DFT results

## hexagonal palladium silicide(10-10) surface, slab thickness = 22.2 Å
GGA-PBEsol results
computed energy band gap: 0.00 eV
experiment: bulk Pd2Si (P-62m): band gap 0 eV (a metal, no gap)

## diamond cubic silicon (space group Fd-3m)
GGA-PBE results
computed energy band gap: 0.61 eV
experiment: band gap 1.12 eV (cubic, 298 K)

## SnSi2Ge3 (space group I-4m2)
HSEsol results
computed energy band gap: 0.72 eV

## In2AlAs3(100) surface (space group I-4m2), slab thickness = 6.4 Å
HSE06@PBE results
computed energy band gap: 0.93 eV

## tetragonal titanium dihydride(101) surface, slab thickness = 12.6 Å
DFT-LDA results
computed energy band gap: 0.00 eV
experiment: bulk TiH2 (phase not stated): band gap 0 eV (a metal, no gap)

## HfSn3O8 (space group Immm)
GGA-PBEsol results
computed energy band gap: 1.73 eV

## Sn2SSe (space group Amm2), sheet, 3 layers
rev-vdW-DF2 results
computed energy band gap: 0.59 eV

## InSbSTe2 (space group R3m), sheet, 1 layer
PBEsol+D3 results
computed energy band gap: 0.39 eV

## SnC3Si12 (space group P3m1)
GGA-PBEsol results
computed energy band gap: 0.00 eV

## RhCo(10-10) surface (space group R-3m), slab thickness = 6.0 Å
GGA-PBEsol results
computed energy band gap: 0.00 eV

## BAlSb2 (space group R3m)
r²SCAN results
computed energy band gap: 0.00 eV

## Al2CS(11-20) surface (space group R3m), slab thickness = 6.8 Å
GGA-PBEsol results
remark: doubtful: the gap is so narrow that the bands may be crossed or inverted
computed energy band gap: 0.13 eV